Computed values

monoclinic Mg$_{4}$ZnCdO$_{6}$ in C2, -1% axial strain in the [010] direction
functional: DFT-r2SCAN
electron effective mass m*: 0.31 m_0

triclinic H$_{2}$InCl$_{5}$ in P1
functional: HSE06+D3
electron effective mass m*: 0.80 m_0